Simulation summary

r2SCAN ΔSCF predicts that a Ge_Si-C_N pair in beta-Si3N4 (charge -1, on the N site with 3 Si at 1.73 to 1.74 Å, atom: Si with 1 C at 1.73 Å and 3 N at 1.75 to 1.76 Å, 1.7 Å from the defect) (remark: such values missed their lab check; the frozen core may make Si's shifts 10 to 20% too large) has a Si 2p binding energy shift with respect to the pristine bulk of -1.53 eV, a Si 2p initial-state CLS vs. defect-free bulk of -1.40 eV and a ΔEB(Si 2p) due to final-state effects (vs. the pristine host) of -0.13 eV.
ωB97X-D3(BJ) predicts that gaseous AlMe2(CH2Ph) (name: (benzyl)dimethylaluminium) has an energy of zero-point vibrations of 5.179 eV.
B2GP-PLYP-D3(BJ)//ωB97X-D3(BJ) predicts that the splitting of a free RuCl3Br molecule into neutral RuCl3 and Br fragments (remark: not checked against measurements; a ground state's spin is unsure) has a BDE(0 K) of 2.23 eV.
r2SCAN+rVV10 gives gadolinium- and gallium-doped Pca2_1 Hf0.5Zr0.5O2 with the two dopants on 6.25% and 6.25% of the cation sites respectively and 3.12% of the O sites vacant for charge compensation (cell and ions relaxed to zero stress, single Hf14Zr14Gd2Ga2O62 SQS cell) an average Bader charge of Gd of 2.21 e, an average Bader charge of Hf of 2.72 e, an average Bader charge of Zr of 2.68 e, an average Bader charge of Ga of 2.00 e and an average Bader charge of O of -1.36 e.
r2SCAN ΔSCF gives an In atom (neighbours O at 2.12, 2.14, 2.15, 2.19 and 2.21 Å; H at 1.95 Å; nearest metal Ga at 3.09 Å; 1.95 Å from the defect) at an O vacancy holding one H (charge +1; as H on metal; the missing O was bonded to 3 In and 1 Ga; nearest metals In at 2.2 Å, In at 2.3 Å, Zn at 2.8 Å, In at 2.8 Å and Ga at 3.3 Å) in amorphous 4:1:1 indium-gallium-zinc oxide (remark: not checked against measurements; a learned potential made the glass; without the cell's charged background, about 0.2 eV higher per unit of positive charge) an In 3d XPS binding energy shift vs. the mean over In atoms in the defect-free film of -0.09 eV.
PBEsol on HSE06 geometries predicts that a H_i-Sn_Si pair in Si (q = 0, S = 1/2, approximately C_3v symmetry) (remark: this charge is never the stable one; sensitive to the k-mesh) has a total spin-up minus spin-down population of the H atoms of 0.04 electrons, a total spin-up minus spin-down population of the Si atoms of 0.80 electrons and a total spin-up minus spin-down population of the Sn atoms of 0.17 electrons.
r2SCAN meta-GGA predicts that the recoil ejection of GeH2 from the surface of Si0.5Ge0.5(100)-(2×1), with one H on each dimer atom, then modified (added HCl: 0.8 per nm²) (kick along the outward normal to the group GeH2 as a whole, which has 1 Ge-Si and 1 Ge-Ge bonds to the surface and whose Ge lies 1.76 Å below the highest atom, 1.22 nm² cell at 0 K) has a d(Ge–Si) for the bond to the surface before the kick of 2.39 angstrom, a length of its Ge-Ge bond to the surface (before the kick) of 2.43 Å, a mean Ge-H bond length within the group (before the kick) of 1.54 Å and a total QTAIM charge of the group prior to recoil of -0.08 e.
HSE06 on r2SCAN geometries gives a Zn atom (bonded to 4 O; 3.75 Å from the defect) at interstitial H (charge +1; as a hydroxyl; nearest metals Zn at 2.1 Å, Zn at 2.4 Å, In at 2.6 Å, In at 2.7 Å and Zn at 2.7 Å) in amorphous In-Zn-O with In:Zn = 1:3 (remark: such values missed their lab check; a learned potential made the glass; includes a lasting rearrangement of the glass) a ⁶⁷Zn C_Q of 15.4 MHz.
B3LYP-D4/C-PCM with no outer waters predicts that aqueous [Hg(SO4)(H2O)5] (octahedral, singlet, ligand bound by 1 sulfuryl O; ligand, in any protonation state: sulfate) has an O-H bond distance (most positive H) of 0.972 angstrom, a zero-point vibrational energy of 361.0 kJ/mol and a number of atoms directly bonded to the mercury atom of 6.
optB88-vdW//rev-vdW-DF2 predicts that CH3 adsorbed on the (0001) face of ruthenium with an existing adlayer of 1.9 EtCp/nm² (lateral cell area: 1.59 nm²) (remark: the same calculation in rev-vdW-DF2 missed its lab check on clean surfaces; the clean surface's cell may differ in width) has an adsorption energy relative to that on the clean surface (positive = destabilized) of 0.20 eV.
RPBE//rev-vdW-DF2 predicts that dissociation of adsorbed Al(CH3)ClI into Al(CH3)I* and Cl* on Al-terminated Al3Ta(110) (remark: this method puts whole depositions too far uphill) has a ΔEr (each adsorbed species calculated separately) of 0.34 eV.
transition-state theory on r2SCAN+rVV10 predicts that the reaction O-[C3H9Si]* + MoCl5 → O-MoCl4* + [C3H9Si]Cl at a full inhibitor layer of (dimethylamino)trimethylsilane (bound by SiMe3(NMe2) + H* → SiC3H9* + C2H7N; 2.5 per nm²), less one molecule per cell, on amorphous Si2N2O with 1.7 NH2, 3.4 OH and 3.4 NH per nm² (1.18 nm² cell, gas at 10 Pa) (remark: not checked against measurements; its edge-sharing tetrahedra may be unusually reactive; one patch of a glass that a learned potential made; the slab has a lower form; with estimated vibrations) has a log10(r_net / s⁻¹) per site at 250 °C, competing reactions neglected of -18.3, a log10(r_net / s⁻¹) per site at 400 °C, competing reactions neglected of -15.0 and a log10(r_net / s⁻¹) per site at 550 °C, competing reactions neglected of -12.8.
r2SCAN+rVV10 gives Hf0.5Zr0.5O2 in the centrosymmetric orthorhombic Pbcn structure with tantalum substituting for 6.25% of the cations and nitrogen for 3.12% of the anions (cell and ions relaxed to zero stress, single Hf15Zr15Ta2O62N2 SQS cell) a Ta effective coordination number of 5.4, a mean Ta bond length of 1.994 angstrom, a Hf effective coordination number of 5.8, a mean Hf bond length of 2.081 angstrom, a Zr effective coordination number of 5.8 and a mean Zr bond length of 2.098 angstrom.
scalar-relativistic ωB97M-V gives an isolated neutral Ga–As atom pair (most stable electronic state found, E = 0 for the dissociated atoms) (remark: not checked against measurements) a pair potential V(r) at r = 0.25 Å of 10396.6 eV, a pair potential V(r) at r = 0.3 Å of 6847.4 eV, a pair potential V(r) at r = 0.35 Å of 4513.1 eV, a pair potential V(r) at r = 0.4 Å of 3100.9 eV, a pair potential V(r) at r = 0.45 Å of 2223.4 eV and a pair potential V(r) at r = 0.5 Å of 1623.2 eV.
r2SCAN+rVV10//rev-vdW-DF2 predicts that the transfer of N(CH3)2 from adsorbed Mo(N(CH3)2)(NH2) to the Mo/N-terminated β-Mo2N(001) surface to leave adsorbed Mo(NH2) (remark: the same calculation in rev-vdW-DF2 missed its lab check; the saddle has no imaginary mode on a rigid slab; an earlier saddle may be higher) has an activation energy from the adsorbed reactant of 1.25 eV.
RPBE//rev-vdW-DF2 gives the surface reaction SiH4_ads + I_ads → SiH3_ads + HI_ads on Si-terminated Mo3Si(110) (remark: not checked against measurements) a ΔEr (each adsorbed species calculated separately) of 1.12 eV.